DFT results

With r2SCAN+rVV10, we obtain for non-polar orthorhombic (Pbcn) HfO2 with Nb on 3.12% of the cation sites and N on 1.56% of the anion sites (stress-free, one quasi-random Hf31NbO63N cell) a mean Bader charge of Nb of 2.75 e, a mean Bader charge of Hf of 2.74 e, a mean Bader charge of O of -1.37 e and a mean Bader charge of N of -1.54 e.
Calculations on Al on Si's site at the single Shockley stacking fault (3,1) on (0001) in SiC in P63mc (4H polytype, Zhdanov numbers counted towards the Si face, charge -1, relative to its hexagonal site in the bulk on the polar fault's lower-energy side) with r2SCAN (VASP) (remark: not checked against measurements; uncertain by about 0.005 eV from the potential step across the fault) yield a site energy (0.9 Å from the fault's middle towards the anion face, in cubic stacking) of 0.012 eV, a site energy (1.6 Å from the fault's middle towards the cation face, in hexagonal stacking) of -0.064 eV, a site energy (3.5 Å from the fault's middle towards the anion face, in cubic stacking) of 0.022 eV, a site energy (4.1 Å from the fault's middle towards the cation face, in hexagonal stacking) of -0.059 eV and a site energy (13.5 Å from the fault's middle towards the anion face, in cubic stacking) of 0.016 eV.